DFT results

Formula  Symmetry  Method  Shear modulus [GPa]  Young's modulus [GPa]
orthorhombic TaSi  Immm  r2SCAN  113  283
triclinic Mo2V4TiHfO20  P1  r2SCAN  35  80
Hf8Cu5Pb2  P4/mmm  r2SCAN  34  90
monoclinic Nb3Mg2N5  C2/m  r2SCAN  170  418
tetragonal Pd2SrAs2  I4/mmm  r2SCAN  38  99
tetragonal PtBaSi  I4_1md  r2SCAN  27  74
hexagonal CuYSi  P6_3/mmc  r2SCAN  61  151
AgGaP2S6  P21  r²SCAN+rVV10  17  45
triclinic Os2Ru3FeMg2Si8  P-1  r²SCAN+rVV10  121  300
KTlLa4O4Te3  Cmmm  PBEsol  22  55
NaMoO3  Pm-3m  r²SCAN+rVV10  111  286
tetragonal AlCo6Ge  P4/mmm  r2SCAN  96  248
orthorhombic NaB13C2  Imma  r2SCAN  126  315
orthorhombic Sc3CsO5  Pmmm  PBEsol  40  104
SrCa(O2)(OH)2  P21/m  r2SCAN  18  48
rhombohedral W3AuMgN5  R3m  r2SCAN  152  387
orthorhombic Cu21CoGe3  Cmcm  r2SCAN  48  129
rhombohedral ordered W0.5Mo0.5O3  R3  r²SCAN+U  28  67
triclinic Pd15GdSe31Cl  P1  r²SCAN+rVV10  20  52
hexagonal In2Pd6B  P6_3mc  PBEsol  52  141
Y7ThN8  P4332  r2SCAN  120  291
triclinic Mo4Cu2O13  P-1  r2SCAN  23  61
monoclinic Hf2GeSiO8  C2/m  r2SCAN  104  271
cubic GaZn4Ir8Si3  Pm-3m  r2SCAN  97  260
orthorhombic Cu4SrK2O8  Immm  r2SCAN  22  59
hexagonal Ba3BO3P  P6_3/mmc  r2SCAN  30  75
monoclinic Co3Ni2O8  C2/m  r2SCAN  94  241
monoclinic Mo5Nb7In4O24  P2_1/m  r2SCAN  39  102
monoclinic Au7Cu11Si2  C2/m  r2SCAN  31  88
In27As26I  F-43m  PBEsol  20  52
trigonal Bi2Mg5Te2  P-3m1  r²SCAN+rVV10  12  32
tetragonal CeBa2O4  I4/mmm  r2SCAN  41  108